{"compound": "InGaZnO4 in the amorphous phase", "system": "Zn atom (bonded to 4 O; 3.65 Å from the defect) at an O vacancy (charge 0; the missing O was bonded to 1 Ga and 2 Zn; nearest metals Zn at 1.6 Å, Ga at 1.7 Å, Zn at 1.8 Å, Zn at 2.7 Å and Zn at 3.3 Å)", "method": "r2SCAN", "remark": "such values missed their lab check; a learned potential made the glass", "quadrupole coupling C_Q of ⁶⁷Zn [MHz]": -20.9, "field-gradient asymmetry η": 0.75}
{"compound": "a-InGaZnO (In:Ga:Zn = 4:1:1)", "system": "Zn atom (bonded to 5 O; to 4 O without the defect; 2.46 Å from the defect) at interstitial H (charge -1; as a hydroxyl; nearest metals Zn at 2.5 Å, In at 2.8 Å, In at 2.8 Å, Ga at 3.0 Å and Ga at 3.1 Å)", "method": "r2SCAN", "remark": "such values missed their lab check; a learned potential made the glass; it may ionize in a larger cell; metals trap two of the electrons, and in HSE06 such forms are almost never as stable as charge +1", "quadrupole coupling C_Q of ⁶⁷Zn [MHz]": -30.3, "field-gradient asymmetry η": 0.42}